Simulation summary

the reaction Ru(C2H5)Cp(CO)2* → Ru(cyclo[CCHCHCHCH])(C2H5)(CO)2* + H* on Ru(0001) precovered with 5.0 C2H5 per nm², 1.59 nm² cell
functional: harmonic transition-state theory on optB88-vdW//rev-vdW-DF2
remark: the same calculation in rev-vdW-DF2 missed its lab check on clean surfaces' barriers; the layer rearranges into a higher form than its reference, and a lower one may exist; the search may have missed a lower arrangement of the layer; any barrier to entering the layer is left out; may be too fast, as any rise to the separated fragments isn't counted
decadic logarithm of the reactive sticking coefficient at 300 °C in the absence of blocking by the layer: -1.2